Calculations on Cd₂ZnSe₃ (cadmium zinc selenide) (space group Imm2) with a thermal average over PBEsol's bands (fitted to HSE06's) yield a HSE06 conductivity effective mass of electrons of 0.127 m_0. With a thermal average over PBEsol's bands (fitted to HSE06's), we obtain for CuGa₃P₂Se₂ (space group Fmm2) (carriers: electrons) a HSE06 conductivity effective mass of electrons of 0.207 m_0. With a thermal average over PBEsol's bands (fitted to HSE06's, with spin-orbit coupling), we obtain for AlO₃Sb (space group R3m) a HSE06 conductivity effective mass of electrons of 0.443 m_0. With a thermal average over PBEsol's bands (fitted to HSE06's), we obtain for tetragonal BaO₂ (space group I4/mmm) a HSE06 conductivity effective mass of electrons of 0.562 m_0. Calculations on H₄SeTb₂ (space group R-3m) with a thermal average over PBEsol's bands (fitted to HSE06's) yield a HSE06 conductivity effective mass of electrons of 0.502 m_0. Calculations on Al₅As₃Se₃ (space group Pmm2) with a thermal average over PBEsol's bands (fitted to HSE06's) yield a HSE06 conductivity effective mass of electrons of 0.393 m_0. Calculations on RbErO₂ (rubidium erbium oxide) (space group R-3m) with a thermal average over PBEsol's bands (fitted to HSE06's) yield a HSE06 conductivity effective mass of electrons of 0.563 m_0. With a thermal average over PBEsol's bands (fitted to HSE06's), we obtain for NaInCl₄ (sodium indium chloride) (space group P2/c) (carriers: electrons) a HSE06 conductivity effective mass of electrons of 0.553 m_0.